Computed values

compound  space group  system  theory  isomeric shift of Sb referred to InSb [mm/s]  Mössbauer quadrupole coupling of antimony [mm/s]  V_zz(Sb) [×10²¹ V/m²]  EFG asymmetry (Sb)
Sr6Sb2PS  #14  121Sb Mössbauer spectrum  r2SCAN+rVV10  1.21  2.88  -6.56  0.55
CsLiTlSb  R3m  121Sb Mössbauer spectrum  r2SCAN+rVV10  0.42  -1.61  3.67  0.00
Cs3SbCl7  P4/mbm  121Sb Mössbauer spectrum  r2SCAN+rVV10  -4.21  1.16  -2.66  0.38
Sn2BiSb  R-3m  121Sb Mössbauer spectrum  r2SCAN+rVV10  -1.37  0.20  -0.46  0.00
Sb3TeAt7  #156  121Sb Mössbauer spectrum  r2SCAN+rVV10  -7.38  3.62  -8.25  0.05
RhBiSb  #14  121Sb Mössbauer spectrum  r2SCAN  -0.26  5.60  -12.8  0.50
Eu2InSbO7  #74  121Sb Mössbauer spectrum  r2SCAN  8.01  -5.13  11.7  0.37
Sb(SO4)2  #164  121Sb Mössbauer spectrum  r2SCAN+rVV10  -3.26  -2.57  5.87  0.00
Na3Ba2YbBiSb2  #38  121Sb Mössbauer spectrum  r2SCAN+rVV10  1.30  -1.16  2.65  0.39
AgSb2O6  #12  121Sb Mössbauer spectrum  r2SCAN  7.77  -2.90  6.62  0.89
CsBeSbTe3  #11  121Sb Mössbauer spectrum  r2SCAN+rVV10  -6.91  -1.35  3.07  0.91
Ba3Sb2O  #63  121Sb Mössbauer spectrum  r2SCAN+rVV10  0.55  -18.88  43.1  0.09